First-principles data

Calculations on Cr3Al4 [I4/mmm, #139] (-2.4% equibiaxial strain in (001)) with LDA yield an electronic density of states near the Fermi level (within about 0.2 eV) of 0.530 states/eV per atom, an electron spin polarization in an energy window around EF of -5.29 % and a largest single-site spin moment (m_max) of 1.574 Bohr magnetons.
Calculations on Hf2NbS3Te3 [P3m1, #156] with rev-vdW-DF2 yield an electronic density of states near the Fermi level (within about 0.2 eV) of 0.528 states/eV per atom.
Calculations on Zr3WSe6 [R-3, #148] with revTPSS yield an electronic density of states near the Fermi level (within about 0.2 eV) of 0.588 states/eV per atom.
Calculations on NbRu5Al4 [P4/mmm, #123] with HSE06 yield an electronic density of states near the Fermi level (within about 0.2 eV) of 0.404 states/eV per atom.